{"compound": "W (110), bare", "system": "reaction MoF6 → MoF5* + F* at a full inhibitor layer of pyridine (bound by pyridine → C5H4N* + ½ H2; 4.7 per nm²), 1.48 nm² cell, gas at 10 Pa", "method": "transition-state theory on rev-vdW-DF2//r2SCAN+rVV10", "remark": "not checked against measurements; each molecule is taken to wait as the bound ion; from a constrained structure, not a true saddle; other bonds change too; the adsorbed precursor is ionized, so this holds only at about one per cell; the inhibitors move aside, over an unknown barrier; the product can fall back, so it assumes a further step that takes 1 s; the top may be a constrained point on the way into the layer; with estimated vibrations", "log10(net TOF / s⁻¹) at 250 °C, without competing reactions": -12.0, "log10(net TOF / s⁻¹) at 400 °C, without competing reactions": -9.7, "log10(net TOF / s⁻¹) at 550 °C, without competing reactions": -9.4}
{"compound": "amorphous mixed oxide of indium, gallium and zinc in the atomic proportions 1:3:2", "system": "O atom (bonded to 1 In, 1 Ga and 2 Zn at 1.94 to 2.19 Å) (the higher in coupling of 2 such), defect-free, quenched sample 3", "method": "r2SCAN with semicore states", "remark": "such values missed their lab check; a learned potential made the glass", "C_Q(¹⁷O) [MHz]": 2.75}
{"compound": "S-doped puckered SnS monolayer, S on the Sn sublattice, free-standing", "method": "r2SCAN+rVV10", "remark": "the same atoms are lower as another defect; not checked against measurements", "formation energy when neutral (from α-S and α-Sn) [eV]": 1.85, "E_f (q = 0, Sn-rich) [eV]": 2.62, "E_f (q = 0, S-rich) [eV]": 1.08}
{"compound": "reaction Fe(C4H6)(CO)3(g) + e⁻ → Fe(C4H6)(CO)2⁻(g) + CO⁺(g) + e⁻", "system": "ligand: butadiene", "method": "B2GP-PLYP-D3(BJ)//ωB97X-D3(BJ)", "remark": "not checked against measurements; the double hybrid and the other functionals disagree; spin-contaminated", "0 K thermochemical limit for the reaction [eV]": 15.52}
{"compound": "periclase (MgO)", "system": "strontium at the magnesium position (Sr_Mg), neutral, 1e20 defects/cm³", "method": "HSE06 (partly with r2SCAN force constants) + T-matrix and Boltzmann transport", "remark": "the same calculation in r2SCAN missed its lab check", "κ_lat at room temperature with boundary scattering (L = 20 nm) [W/(m K)]": 16.0, "κ_lat at room temperature with boundary scattering (L = 100 nm) [W/(m K)]": 24.0, "κ_lat at room temperature with boundary scattering (L = 1000 nm) [W/(m K)]": 31.8}
{"compound": "WF6 adsorbed on bare Mo(110)", "system": "coverage 0.89 per nm², intact", "method": "RPA@PBEsol//r2SCAN+rVV10", "remark": "not checked against measurements; partly dissociated, with a bond stretched by over 18%; at best metastable, as a reacted form is lower in r2SCAN+rVV10", "energy of adsorption, negative when adsorption is favorable [eV]": -2.39}
{"compound": "OH-terminated amorphous HfO2 (6.7 OH nm⁻²)", "system": "reaction [C5HF6O2]* + Hf(NMe2)4 → NMe2* + [C5HF6O2]Hf(NMe2)3* (Hf(NMe2)4 = tetrakis(dimethylamido)hafnium) at a full inhibitor layer of hexafluoroacetylacetone (enol) (bound by Hhfac + OH* → C5HO2F6* + H2O; 2.5 per nm²), 1.19 nm² cell, gas at 10 Pa", "method": "transition-state theory on r2SCAN+rVV10", "remark": "not checked against measurements; from a constrained structure, not a true saddle; one patch of a glass that a learned potential made; the final products' energy is unknown; with estimated vibrations", "log10(net TOF / s⁻¹) at 150 °C, without competing reactions": -38.5, "log10(net TOF / s⁻¹) at 250 °C, without competing reactions": -32.4, "log10(net TOF / s⁻¹) at 350 °C, without competing reactions": -28.2}
{"compound": "Cu (111), bare", "system": "reaction [C5H7O2]* + HfCp(NMe2)3 → NMe2* + [C5H7O2]Hf(C5H5)(NMe2)2* (HfCp(NMe2)3 = (cyclopentadienyl)tris(dimethylamido)hafnium) at a full inhibitor layer of acetylacetone (enol) (bound by Hacac → C5H7O2* + ½ H2; 2.7 per nm²), 1.48 nm² cell", "method": "r2SCAN+rVV10", "remark": "not checked against measurements; an unconfirmed saddle", "transition-state energy relative to the separated reactants [eV]": 0.72, "activation energy from the adsorbed state [eV]": 1.43}
{"compound": "tetragonal (P42/nmc) Hf0.5Zr0.5O2 with La on 6.25% of the cation sites, compensating vacancies on 1.56% of the O sites and uncompensated vacancies on 3.12% of the O sites", "system": "stress-free, one quasi-random Hf15Zr15La2O61 cell", "method": "DFT-HSE06", "remark": "not checked against measurements; the tetragonal cell is distorted, and is tetragonal only on average", "shortest lattice parameter of the pseudocubic cell [Å]": 5.107, "intermediate pseudocubic lattice constant [Å]": 5.116, "long-axis lattice parameter of the pseudocubic cell [Å]": 5.202}
{"compound": "cyclo[CH2CH2CH2CH2CH] adsorbate on the Al-terminated (100) surface of RuAl", "method": "rev-vdW-DF2", "nearest surface Al distance from adsorbate C [Å]": 2.04, "largest C-C bond length inside the adsorbate [Å]": 1.55}
{"compound": "[Ga(NH2OH)(OH)(H2O)4]2+ in water", "system": "octahedral, singlet, ligand bound by 1 O on N, protonated at amine N; ligand, in any protonation state: hydroxylamine", "method": "ωB97M-V/SMD//B3LYP-D4 with 12 explicit outer waters", "total IAO charge of the explicit outer hydration shell [e]": 0.59}
{"compound": "amorphous mixed oxide of indium, gallium and zinc in the atomic proportions 2:1:1", "system": "O atom (bonded to 2 In and 2 Zn; 3.83 Å from the defect) at interstitial H (charge +1; as a hydroxyl; nearest metals Zn at 2.5 Å, In at 2.5 Å, In at 2.6 Å, Ga at 2.7 Å and In at 3.1 Å)", "method": "HSE06 on r2SCAN geometries", "remark": "such values missed their lab check; a learned potential made the glass", "C_Q(¹⁷O) [MHz]": 1.93}
{"compound": "amorphous Al2O3 (7.2 OH/nm²)", "system": "etch step *Al + *OH + HBr(g) → *Al-Br + H2O(g) (HBr turning OH into H2O), 1.11 nm² cell", "method": "RPBE//r2SCAN+rVV10", "remark": "not checked against measurements; a better way to the gas may need less; one patch of a glass that a learned potential made; other bonds change too; the surface is metastable, as it has a lower form", "E_des of the gaseous product [eV]": 0.01}
{"compound": "gas-phase reaction V(O)Et3 → V(O)HEt2 + C2H4", "method": "ωB97M-V//PBE0-D3(BJ)", "remark": "not checked against measurements", "molar enthalpy of reaction, Δ_rH_m, at 298 K [kJ/mol]": 118.1, "ΔG (298 K, 1 bar) [kJ/mol]": 83, "ΔG (500 K, 1 bar) [kJ/mol]": 57, "ΔG (700 K, 1 bar) [kJ/mol]": 31}
{"compound": "amorphous In-Ga-O with In:Ga = 1:1", "system": "O atom (bonded to 2 In and 2 Ga; 3.01 Å from the defect) at an O vacancy holding one H (charge -1; as H on metal; the missing O was bonded to 1 In and 2 Ga; nearest metals Ga at 1.9 Å, Ga at 2.0 Å, In at 2.2 Å, In at 3.1 Å and Ga at 3.2 Å)", "method": "LAK on r2SCAN geometries", "remark": "such values missed their lab check; a learned potential made the glass; it may ionize in a larger cell; metals trap two of the electrons, and in HSE06 such forms are almost never as stable as charge +1", "C_Q(¹⁷O) [MHz]": 3.05}
{"compound": "an isolated pair of neutral N and K atoms", "system": "lowest electronic state found, the interaction energy over the bare nuclei's repulsion", "method": "scalar-relativistic r2SCAN", "remark": "not checked against measurements", "ratio of the interatomic potential to the unscreened nuclear Coulomb repulsion at 0.8 Å": 0.0299, "ratio of the interatomic potential to the unscreened nuclear Coulomb repulsion at 0.9 Å": 0.0193, "ratio of the interatomic potential to the unscreened nuclear Coulomb repulsion at 1 Å": 0.0125, "ratio of the interatomic potential to the unscreened nuclear Coulomb repulsion at 1.1 Å": 0.00827, "ratio of the interatomic potential to the unscreened nuclear Coulomb repulsion at 1.2 Å": 0.00567, "ratio of the interatomic potential to the unscreened nuclear Coulomb repulsion at 1.3 Å": 0.00406}
{"compound": "cleavage of the In–O bond by HF in water for the In(OH)F(H2O)-OIn(OH)2(H2O) cluster model of In2O3", "system": "3 further explicit waters, etchant at 1 mol/L, a path on which the metal first binds the new group", "method": "B3LYP-D4/C-PCM", "remark": "this method missed its lab check; the metal has fewer neighbors than in many solids, so may react far more easily than its film; the metal may hold too few waters; ωB97M-V's barriers on metals are below measured ones; forms with a further bridge, which can be much lower, were left out", "Gibbs free energy increase at 25 °C between the two points that define the ωB97M-V barrier [kJ/mol]": 40.7}
{"compound": "free pair of neutral aluminum and krypton atoms", "system": "lowest electronic state found, spin-unrestricted", "method": "scalar-relativistic r2SCAN", "net number of unpaired electrons at 1.8 Å": 1, "net number of unpaired electrons at 2 Å": 1, "net number of unpaired electrons at 2.2 Å": 1, "net number of unpaired electrons at 2.4 Å": 1, "net number of unpaired electrons at 2.6 Å": 1, "net number of unpaired electrons at 2.8 Å": 1}
{"compound": "substitutional C on an O site near the amorphous Al2O3/amorphous InGaZnO4 interface", "system": "1.2 Å into the amorphous InGaZnO4 from interface 1", "method": "HISS", "remark": "one site in one model; one charge is only metastable; the glass itself may hold the carrier; its depth differs with its charge; the same calculation in HSE06 missed its lab check", "defect level (-1/-2) above EV of a-InGaZnO4 [eV]": 4.49}
{"compound": "gas-phase ion-pair formation e⁻ + GeH2Ph → GeH2⁻ + Ph⁺ + e⁻", "method": "ωB97M-V//ωB97X-D3(BJ)", "remark": "not checked against measurements", "0 K thermochemical limit for the reaction [eV]": 9.65}
{"compound": "gas-phase reaction [InMe2(vinyl)]2 → 2 InMe2(vinyl)", "method": "ωB97M-V//PBE0-D3(BJ)", "remark": "not checked against measurements", "ΔH_diss(298 K) [kJ/mol]": 86.3, "ΔG (298 K, 1 bar) [kJ/mol]": 26, "ΔG (500 K, 1 bar) [kJ/mol]": -14, "ΔG (700 K, 1 bar) [kJ/mol]": -53}
{"compound": "zinc-blende SiGe", "space_group": "F-43m", "system": "vacancy of Ge, an ordered alloy, charge -2, spin 1, about D2d symmetry", "method": "r2SCAN on HSE06 geometries", "remark": "a lower, rearranged state exists; the state is in doubt", "total spin population on the Ge atoms [electrons]": 0.64, "total spin population on the Si atoms [electrons]": 1.36}
{"compound": "the aqueous cleavage of the Si-H bond of SiH(SiH3)2-H (a cluster model of silicon) by water", "system": "4 further explicit waters, in pure water, associative path", "method": "ωB97M-V/C-PCM//B3LYP-D4", "remark": "this method missed its lab check", "ΔG‡ at 25 °C (maximum rise in G from the reactants or any prior minimum) [kJ/mol]": 136.2, "log₁₀(k_TST/s⁻¹) per bond (pure H₂O, 25 °C)": -11.1}
{"compound": "WSi2", "space_group": "I4/mmm", "system": "C11b structure, in biaxial tension in (001), equal strains in the plane, free along its normal", "method": "DFT-r2SCAN", "remark": "past the first instability in r2SCAN", "E_strain at 14% biaxial strain [meV/atom]": 616.8, "E_strain at 16% biaxial strain [meV/atom]": 760.3, "E_strain at 18% biaxial strain [meV/atom]": 903.7}